Computed values

compound & symmetry & case & functional & remark & quadrupole coupling eQVzz/h of ⁹¹Zr [MHz] \\
\hline
monoclinic ZrO2 & P21/c & vacancy of O next to a vacancy of Zr, charge -3, spin 1/2, on the O site with 3 Zr at a mean 2.09 Å, about C1 symmetry, nucleus: Zr with 6 O at 2.05 to 2.27 Å, 3.43 Å from the atom with the most spin & PBEsol on HSE06 geometries & not checked against measurements & -49.1 \\